| compound | space group | case | functional | remark | only stable charge state q [e] |
|---|---|---|---|---|---|
| cubic BAs | - | substitutional Ga on the B site | r2SCAN with HSE06 band edges | - | 0.00 |
| β-Si3N4 | P63/m | interstitial Ar | r2SCAN with HSE06 band edges | a lower state may be missing | 0.00 |
| 2H-WSe₂ | - | O at an interstitial site | r2SCAN+rVV10 with HSE06 band edges | a further charge may be stable; a lower state may be missing | 0.00 |
| romarchite (SnO) | - | substitutional Mn on the Sn site | DD-RSH-CAM | this method missed its lab check | 0.00 |
| tetragonal HfO₂ | - | Li at an interstitial site | DD-RSH-CAM | the carriers may be the host's own; a lower state may be missing; a further charge may be stable; this method missed its lab check | 1 |
| 2H-MoS2 | P63/mmc | interstitial O | DD-RSH-CAM | a further charge may be stable; a lower state may be missing; this method missed its lab check | 0.00 |
| HfSiO₄ | I4₁/amd, No. 141 | Na at an interstitial site | r2SCAN with HSE06 band edges | a lower state may be missing; the carriers may be the host's own; a further charge may be stable | 1 |
| wurtzite BeO | P6₃mc, No. 186 | Na at an interstitial site | HSE06 | the carriers may be the host's own; a lower state may be missing; a further charge may be stable; this method missed its lab check | 1 |
| monoclinic ZrO2 | P21/c | Y on Zr's site | r2SCAN with HSE06 band edges | a further charge may be stable; this method missed its lab check | -1 |
| wurtzite ZnO | P63mc | Ca on Zn's site | HSE06 | - | 0.00 |
| 3C-SiC | - | substitutional Ge on the Si site | HSE06 | - | 0.00 |